First-principles data

With r²SCAN, we obtain for a complex of a P dopant on a Si site and a missing O atom in quartz (silica) (space group P3$_{2}$21, no. 154) (in the q = +1 charge state) (remark: such values missed their lab check) an initial-state O 1s binding-energy shift from the perfect crystal (one atom 3.4 Å from the defect's centre, the higher in value of 2 sorts there) of 0.82 eV and an initial-state O 1s binding-energy shift from the perfect crystal (one atom 3.8 Å from the defect's centre) of 0.69 eV.